Computed values

Within RPBE on rescaled rev-vdW-DF2 geometries, N diffusion into the Al/Rh-terminated RhAl(110) surface (1.3 N/nm², most stable site at depth ≤ 2.15 Å → most stable site at 2.15–4.3 Å depth) (remark: not checked against measurements; not the effective barrier, as the route passes a lower minimum that would trap the atom) is found to have an energy of the saddle point relative to the starting site, without zero-point energy of 1.05 eV. An ordered monolayer of the thiol C12H23F3S (R-SH → RS* + H*, R = 12,12,12-trifluorododecyl, H* on a surface anion) on bare monoclinic ZrO2(-111) substrate (coverage 2.25 molecules nm⁻², 1 per surface cell) was studied in optB88-vdW on rev-vdW-DF2 geometries (remark: not checked against measurements), where its ΔE_rxn per molecule (vs uncoated surface + gas, negative if favourable) equals -2.88 eV. An O atom (bonded to 3 Ga; 3.76 Å from the defect) at interstitial H (charge +1; as a hydroxyl; nearest metals Ga at 2.5 Å, Ga at 2.6 Å, In at 2.7 Å, Ga at 3.2 Å and Ga at 3.4 Å) in In-Ga-O in the amorphous phase (In:Ga at. ratio 1:5) was studied in r²SCAN (remark: such values missed their lab check; a learned potential made the glass; includes a lasting rearrangement of the glass), where its nuclear quadrupole coupling constant C_Q of ¹⁷O equals 5.16 MHz and its quadrupole asymmetry parameter η equals 0.59. An Ag atom occupying a Zr lattice site (Ag_Zr) in ZrB2 (zirconium boride) (P6/mmm) was studied in optB86b-vdW on r2SCAN geometries (remark: not checked against measurements; may not be converged with the cell's size), where its Ag impurity formation energy, referenced to bulk Ag and bulk Zr equals 5.83 eV. a regular As-As bond with added H and OH near the interface of Al2O3 on As-terminated In0.5Ga0.5As(001) (1.2 Å inside the In0.5Ga0.5As from interface 1, where its top As-terminated (001) surface meets Al2O3) was studied in HSE06 (remark: one site in one model; a lower structure may be missing; includes a wider rearrangement of the stack; not checked against measurements), where its energy of the passivation reaction with H2 and O2 molecules as atom reservoirs, Fermi level at the mid-gap of In0.5Ga0.5As, exothermic < 0 equals -3.71 eV and its passivation reaction energy (negative if exothermic) from H2O (Fermi level at mid-gap of In0.5Ga0.5As) equals -1.10 eV. Within HSE06 on r2SCAN geometries, an In atom (bonded to 5 O; 1.99 Å from the defect) at an O vacancy (charge +2; the missing O was bonded to 2 In and 2 Ga; nearest metals In at 2.0 Å, Ga at 2.3 Å, Ga at 2.4 Å, In at 2.5 Å and In at 3.5 Å) in In-Ga-O in the amorphous phase (In:Ga at. ratio 1:2) (remark: such values missed their lab check, which had only other elements; a learned potential made the glass; the sign means little, as η is near 1) is found to have a C_Q (e²qQ/h) of ¹¹⁵In of -248 MHz. Within optB88-vdW on rev-vdW-DF2 geometries, an ordered monolayer of the carboxylic acid C7HF5O2 (R-COOH → RCOO* + ½ H2, R = pentafluorophenyl) on unmodified platinum (111) (coverage 4.28 molecules nm⁻², 2 per surface cell) (remark: not checked against measurements; noisy by about 0.05 eV) is found to have a work function Φ of the uncoated substrate of 5.99 eV. Within HSE06, interstitial O near the a-Al2O3/a-InGaZn4O7 interface (distance to interface 1 = 4.4 Å, in a-Al2O3, CN(Al) = 3 at q = +2, CN(Al) = 4 at q = -2) (remark: one site in one model; the defect moves or rebonds away from this site; its depth differs with its charge) is found to have a net magnetic moment (spin only) in charge state +2 of 0.00 Bohr magnetons, a closest-neighbor bond length of the O atom, to Al, charge state +2 of 1.782 Å and an IAO partial charge on O (charge state +2) of -0.89 e. the surface reaction SiH2Cl2* → SiHCl2* + H* on NiSi (111), Ni/Si-terminated, carrying 1.9 Cp per nm² beforehand (A = 1.54 nm²) was studied in harmonic transition-state theory on optB88-vdW//rev-vdW-DF2 (remark: the same calculation in rev-vdW-DF2 missed its lab check on clean surfaces' barriers; an adsorbed state may be short-lived; getting through the layer probably has a higher barrier; no saddle, as the path falls straight to the products), where its log10 k_fwd (s⁻¹) at 200 °C equals 10.9, its log10 k_fwd (s⁻¹) at 300 °C equals 11.0 and its log10 k_fwd (s⁻¹) at 400 °C equals 11.0. A Ta atom (bonded to 5 Cl, and to As of the surface) of intact adsorbed TaCl5 on clean GaAs(110) (surface concentration Γ = 0.74 nm⁻²) was studied in PBEsol ΔSCF on r2SCAN+rVV10 geometries (remark: its lab check passed, but had no case like this; its calibration, in a metal, may not carry over; less sure, as electrons probably drifted into a level that the hole pulls down; less sure for a transition metal in a compound), where its BE(Ta 4f7/2) relative to E_vac of the surface prior to adsorption (single-line experimental calibration) equals 30.50 eV. the gas-phase protolysis YCp3 + HI → YCp2I + CpH was studied in PW6B95-D3(BJ)//ωB97X-D3(BJ) (remark: the same calculation in ωB97M-V missed its lab check on transition metals' reaction enthalpies), where its enthalpy change from reactants to products at 298 K equals -39.8 kJ mol⁻¹. Within rev-vdW-DF2, the band of the symmetric Hf-Cl stretch of Cl bonded to Hf (mixed with the motion of the slab's own bonds; one mode per cell) at the reacting site after the step O-H* + O-HfCl3* → (O)2HfCl2* + HCl (earlier: HfCl4 binds at O-H and loses Cl as HCl) on OH/H-terminated Si(100)-(2×1) (one of each per dimer, all OH on the same side of the dimer row) (simulation cell of 1.2 nm²) (remark: not checked against measurements; the product may have lower forms; less sure, as it couples to atoms that were held) is found to have an IR band intensity per simulation cell (electric field along the surface normal) of 19 km/mol. Within r²SCAN, a Ga atom (bonded to 4 O; 3.55 Å from the defect) at interstitial H (charge -1; as H on metal; nearest metals Ga at 1.6 Å, Ga at 2.0 Å, Ga at 3.1 Å, Ga at 3.6 Å and Ga at 3.6 Å) in amorphous Ga2O3 (remark: such values missed their lab check; a learned potential made the glass; usually not the lowest form at this charge; the sign means little, as η is near 1) is found to have a gallium-71 quadrupolar coupling C_Q of -22.4 MHz and a quadrupole asymmetry parameter η of 0.94. The N-Nb pair (N_O–Nb_Hf) in monoclinic hafnium(IV) oxide (P2_1/c) (charge +1, spin 1/2, on the O site with 3 Hf at a mean 2.08 Å, about C1 symmetry, nucleus: O with 3 Hf at 2.02 to 2.16 Å, 2.8 Å from the atom with the most spin) was studied in HSE06 (remark: this charge is never the stable one), where its atomic p spin population ρ_p (PAW sphere) equals 0.024 electrons. Within r2SCAN on HSE06 geometries, a Co atom occupying a Si lattice site (Co_Si) in zinc-blende Si0.5Ge0.5 (an ordered alloy, charge -1, spin 1, about Cs symmetry, nucleus: Ge with 1 Co at 2.36 Å and 3 Si at 2.39 to 2.40 Å, 2.36 Å from the atom with the most spin) (remark: the isotropic part lacks core polarization) is found to have a ⁷³Ge Fermi contact hyperfine interaction of -15.8 MHz and a b(⁷³Ge) (hyperfine tensor with A∥ = a + 2b) of -1.39 MHz. Within HSE06, a Ni atom occupying a La lattice site (Ni_La) in hexagonal lanthanum sesquioxide (P-3m1) (charge +1, spin 2, about Cs symmetry, nucleus: O with 1 Ni at 1.87 Å and 3 La at 2.52 to 2.62 Å, 1.87 Å from the atom with the most spin) (remark: a lower, rearranged state exists) is found to have a smallest-magnitude principal value of the ¹⁷O hyperfine tensor of -3.60 MHz, a ¹⁷O principal hyperfine coupling constant (middle by magnitude) of -11.9 MHz, a ¹⁷O A-tensor eigenvalue of largest magnitude of -20.0 MHz and a core-polarization contribution to the ¹⁷O isotropic hyperfine coupling constant of 8.11 MHz. RuO2 (ruthenia) (P4_2/mnm) (rutile-type lattice, shear plane (110), shear direction [001], with relaxation of all other stresses) was studied in r²SCAN (remark: run without spin, though a magnetic state lies lower at the highest stress; past the first instability in r2SCAN), where its Cauchy shear stress at 28% shear strain equals 29.5 GPa and its Cauchy shear stress at 28.9% shear strain equals 29.8 GPa. Within rev-vdW-DF2, the reaction Ru(tmm)(CO)3* → Ru(CO)3* + tmm* on Al-terminated RuAl(100) precovered with 14.9 Al per nm² (1.61 nm² cell, tmm: trimethylenemethane) (remark: this method missed its lab check on clean surfaces' barriers; the barrier may be far too high, as the path may not begin at the reactant's lowest pose; the surface itself rearranges; the layer is metastable; the path may rise further; only an estimate, as no saddle converged) is found to have a transition-state energy referenced to the vapor-phase reactant of -1.43 eV. the gas-phase protolysis InCp + CH3C(O)OH → In(CH3C(O)O) + CpH was studied in transition-state theory with Eckart tunneling on ωB97M-V//ωB97X-D3(BJ) (remark: this method missed its lab check on rates), where its common logarithm of the limiting high-pressure reaction probability per collision at 100 °C equals -11.7, its common logarithm of the limiting high-pressure reaction probability per collision at 200 °C equals -10.3, its common logarithm of the limiting high-pressure reaction probability per collision at 300 °C equals -9.4 and its common logarithm of the limiting high-pressure reaction probability per collision at 400 °C equals -8.8. The Mg-P pair (Mg_In–P_In) in zinc-blende indium monophosphide (F-43m) (charge +1, Cs symmetry, local vibrational mode: the 3rd highest of 12 found about its light atoms) was studied in r²SCAN (remark: further local modes may be missing), where its vibration angle of the defect's Mg atom from a ⟨110⟩ direction equals 0 °. the reaction C2H2* → CHC* + H* on Si-terminated ZrSi2(021) (axes c < a < b) was studied in r2SCAN+rVV10//rev-vdW-DF2 (remark: the same calculation in rev-vdW-DF2 missed its lab check), where its energy barrier for the surface reaction from the adsorbed initial state equals 1.01 eV and its transition-state energy referenced to the vapor-phase reactant equals -1.75 eV. Within RPBE ΔSCF on r2SCAN+rVV10 geometries, an I atom (bonded to H, and to Ir of the surface) of intact adsorbed HI on Ir(111) (clean surface) (surface concentration Γ = 0.98 nm⁻²) (remark: not checked against measurements; at best metastable, as a reacted form is lower) is found to have an I 3d5/2 binding energy shift relative to I bonded to H in gas-phase HI (work function of the adsorbate-free surface added) of -1.49 eV. Within HSE06-D3(BJ) on r2SCAN+rVV10 geometries, one Kr atom on free-standing monolayer h-BN with a 16-atom hole (four rings, fused as in pyrene) whose 10 rim atoms each carry one H (the relaxed defect's two sides differ, and one is called the upper, in its physisorption well on the way in from above) is found to have a calculated E_g at Γ (122-atom periodic sheet) of 5.78 eV. the reaction Ru(EtCp)(dmpd)(g) + 29/3 O3(g) → Ru(s) + 14 CO2(g) + 9 H2(g) + H2O(g) (dmpd: 2,4-dimethylpentadienyl) was studied in RPBE//rev-vdW-DF2 (remark: this method missed its lab check, putting depositions too far uphill), where its electronic contribution to the reaction energy equals -70.65 eV, its free energy change of the reaction at 200 °C, 1 bar of each gas equals -79.94 eV, its free energy change of the reaction at 300 °C, 1 bar of each gas equals -81.63 eV and its free energy change of the reaction at 400 °C, 1 bar of each gas equals -83.32 eV. The band of the rock of NH2 bonded to two Mo (mixed with the twist of NH2 bonded to two Mo; the lower in wavenumber of 2 such; one mode per cell) at the reacting site after the step NH3 → NH2* + H* (NH3 dissociates at a bond to H) on (2×1)-O on Mo(110), 0.5 ML, threefold hollow adsorption (simulation cell of 1.1 nm²) was studied in r2SCAN+rVV10 (remark: not checked against measurements; the product may have lower forms), where its IR band intensity per simulation cell (electric field along the surface normal) equals 0.1 km/mol. The 12 O atoms (those within 4 Å of the defect) at an O vacancy (charge +2; the missing O was bonded to 1 In and 2 Ga; nearest metals Ga at 1.7 Å, Ga at 1.8 Å, In at 2.1 Å, Ga at 2.9 Å and Ga at 3.2 Å) in In-Ga-O in the amorphous phase (In:Ga at. ratio 1:1) was studied in r²SCAN (remark: not checked against measurements; a learned potential made the glass; includes a lasting rearrangement of the glass; without the cell's charged background, about 0.2 eV higher per unit of positive charge), where its average initial-state O 1s core-level binding energy shift relative to the same atoms in the defect-free structure equals 0.15 eV. the bond-breaking step that turns adsorbed Hf(NH)F4 into adsorbed Hf(NH)F3 plus fluorine adatom on Hf/N-terminated HfN(100) was studied in rev-vdW-DF2 (remark: this method puts whole depositions too far uphill), where its ΔE_rxn (species adsorbed separately) equals 0.44 eV. Within rev-vdW-DF2, the reaction Al(iPr-amd)(C2H5)2* → Al(C2H5)2* + iPr-amd* on Al/Cu-terminated η2-CuAl(001) (axes b < c < a) (iPr-amd: N,N'-diisopropylacetamidinate) (remark: this method missed its lab check) is found to have an energy barrier for the surface reaction from the adsorbed initial state of 0.08 eV and a transition-state energy referenced to the vapor-phase reactant of -1.17 eV. Pd on Zn's site in wurtzite ZnO (P63mc) (charge 0, spin 1, about Cs symmetry, nucleus: Zn with 4 O at 1.96 to 1.98 Å, 3.16 Å from the atom with the most spin, mean of 2 alike) was studied in HSE06, where its ⁶⁷Zn electric quadrupole coupling e²qQ/h equals -4.37 MHz, its η equals 0.33, its net spin within the atom's Voronoi cell equals 0.006 electrons, its local s-channel spin population (PAW-sphere projection) equals -0.001 electrons and its d contribution to the site's PAW-sphere spin magnetisation equals 0.005 electrons. Within rev-vdW-DF2, the reaction AlH3(N(CH3)3)* → AlH3* + N(CH3)3* on Rh(111) precovered with 9.9 F per nm² (A = 1.01 nm²) is found to have a d_TS(Al-N), breaking bond of 3.83 Å, a ν_imag of the transition state (magnitude, slab frozen) of 37 cm^-1, a transition-state net Bader charge of the adsorbate of 1.23 e and a ZPE correction to E_a,fwd of -0.13 eV. Within r²SCAN, Cr on Si's site in Si2N2O (Cmc21) (net spin 3 μB at charge -3 and 4 μB at charge -4) (remark: one charge is never the lowest (negative U); the same atoms are lower as another defect; the spin is unsure; an unsure charge correction; one charge would lose its carrier to a band; this method missed its lab check) is found to have a (3-/4-) level relative to the valence band maximum of 5.64 eV and a (3-/4-) level's depth below the conduction band minimum of -0.02 eV. Within HSE06 on r2SCAN geometries, a Zn atom (bonded to 4 O; 3.96 Å from the defect) at an O vacancy (charge 0; the missing O was bonded to 1 In and 2 Zn; nearest metals Zn at 1.6 Å, Zn at 1.7 Å, In at 1.8 Å, Zn at 2.8 Å and In at 3.0 Å) in amorphous In-Ga-Zn oxide (In:Ga:Zn = 1:1:4) (remark: such values missed their lab check; a learned potential made the glass) is found to have a ⁶⁷Zn C_Q of -34.9 MHz.